Compound	Case	Functional	Remark	log10 of the ratio of the uptake rate on W(110) to that on SiO$_2$ at 150 °C	log10 of the ratio of the uptake rate on W(110) to that on SiO$_2$ at 250 °C
W(110) (clean) vs. a-SiO$_2$ (4.1 OH nm⁻²)	initial uptake of trimethylaluminium after the inhibitor aniline (100 Pa; a layer with a one-molecule gap in each cell wherever it stays), partial pressure of the precursor: 10 Pa	transition-state theory on optB88-vdW//r2SCAN+rVV10 (no better than guessing on published processes)	r2SCAN+rVV10 missed its lab check on sticking probabilities; first steps on ideal surfaces, not a film's selectivity; one patch of a glass that a learned potential made; the slab has a lower form; this approach missed its lab check on selectivity; uptake on W(110) may be too high	0.0	0.0